## Sc$_{3}$AlO$_{6}$ (R-3)
r2SCAN results
zero-frequency permittivity ε(0) used in polaron modelling: 13.2
average energy of the polar LO modes: 90 meV

## Ni$_{3}$ZnC (Pm-3m), (100) face
RPBE results
DFT (RPBE) adsorption energy for H*: -0.39 eV

## CuAl$_{2}$VN$_{4}$ (I-42m)
r2SCAN results
bulk modulus: 202 GPa

## Ta$_{4}$Rh$_{9}$Pt$_{7}$ (Pm)
r2SCAN results
modulus of rigidity (G): 113 GPa
E-modulus: 298 GPa

## GaGeAsO6 (P312)
r²SCAN+rVV10, averaged at 300 K results
average effective mass of holes: 2.30 m_0

## ScTa$_{2}$O$_{6}$ (P321)
r2SCAN results
crystal density: 8.05 g/cm³
E$_{compound}$ − E$_{competing}$ phases: 101 meV per atom
atomization energy per atom: 7.29 eV atom⁻¹
density of states at the Fermi level: 0.33 per eV per atom

## RbLa$_{2}$InO$_{5}$ (Pnma)
r2SCAN results
net spin moment: 0.0 μB/atom

## Ti$_{2}$Pt$_{2}$GeSi (P-4m2)
r2SCAN results
formation energy: -1.0 eV atom⁻¹

## Sc$_{13}$NbGe$_{7}$Se$_{7}$ (R3)
HSE06 results
net spin moment: 0.0 μB/atom

## Pr2Pt2In (P4/mbm)
r2SCAN results
volume per atom: 24 Å³/atom

## AgIn$_{8}$GaAl$_{6}$O$_{24}$ (P-6m2)
r²SCANh results
calculated fundamental gap including spin–orbit effects: 1.65 eV
crystal density: 6.15 g/cm³
E$_{compound}$ − E$_{competing}$ phases: 60 meV per atom

## Ba2Ca2Cu3O8 (I4/mmm)
r2SCAN results
volume per atom: 13 Å³/atom

## Na$_{3}$VO$_{4}$ (I-42m), (110) face
r2SCAN results
remark: may be polar
surface formation energy: 1.4 J/m2

## LaGe$_{30}$MoTe$_{32}$ (R3m)
r²SCAN+rVV10 results
maximum atomic magnetic moment μ$_{max}$: 2.83 Bohr magnetons
saturation magnetic polarisation J$_{s}$: 0.03 T
Fermi-level spin polarization magnitude: 29 %
energy by which FM order is favored over the best competing order: 39 meV per magnetic atom

## MgMo$_{3}$Te$_{4}$ (P-1)
HSE06 results
calculated bandgap: 1.3 eV

## LaFe$_{7}$O$_{12}$ (Im-3)
r²SCAN+U results
formation energy: -1.9 eV atom⁻¹

## K$_{3}$Ir$_{2}$H$_{9}$ (R-3c)
r2SCAN results
crystal density: 4.13 g/cm³
E$_{compound}$ − E$_{competing}$ phases: 33 meV per atom
atomization energy per atom: 3.07 eV atom⁻¹

## PbSi2O5 (P21/c)
r2SCAN results
volume per atom: 16 Å³/atom

## KHf$_{6}$N$_{8}$ (P2/m), compare: mixture
BEEF-vdW against the same mixture relaxed again results
reaction energy for formation from competing phases with the BEEF-vdW functional: 40 meV per atom

## La$_{12}$PuW$_{5}$O$_{36}$ (P-1)
r2SCAN results
formation energy: -3.2 eV atom⁻¹

## LaAlI$_{6}$ (P-1)
r²SCAN+U, at the ground state's structure results
estimated energy of the trivalent cerium 5d state below the bottom of the conduction band: 0.60 eV

## magnesiochromite (MgCr$_{2}$O$_{4}$)
r2SCAN results
formation energy: -2.6 eV atom⁻¹
lab value: formation enthalpy -1782.7 kJ/mol (298 K)

## NaSiSe$_{2}$ (P-1), (011) face
r²SCAN+rVV10 results
surface formation energy: 0.3 J/m2

## Na$_{12}$(CN$_{2}$)$_{5}$ (C2/m)
r²SCAN+rVV10 results
volume per atom: 14 Å³/atom

## Ta$_{8}$N$_{13}$ (Amm2)
r2SCAN results
formation energy: -1.2 eV atom⁻¹

## MgGeP$_{2}$ (P4$_{1}$2$_{1}$2)
r2SCAN results
calculated bandgap: 1.4 eV
lab value: MgGeP2 (sphalerite, F-43m): band gap 2.0 eV

## Sc2CI2 (P-3m1)
r²SCAN+D4 results
modulus of rigidity (G): 24 GPa
E-modulus: 60 GPa

## Mg$_{13}$Zn$_{13}$In$_{2}$Te$_{14}$Se$_{14}$ (R3)
HSEsol results
formation energy: -0.9 eV atom⁻¹

## NbMo$_{6}$S$_{8}$ (P1)
r2SCAN results
bulk modulus: 61 GPa

## KLiAgAsSe$_{2}$S$_{2}$ (C2)
r²SCAN+rVV10 results
crystal density: 3.90 g/cm³
E$_{compound}$ − E$_{competing}$ phases: 24 meV per atom
atomization energy per atom: 3.23 eV atom⁻¹

## Zr5N6 (P63/mmc)
r2SCAN results
volume per atom: 12 Å³/atom

## Al2Ge5O13 (P-1)
r2SCAN results
high-frequency dielectric constant ε$_{∞}$ (r2SCAN): 3.73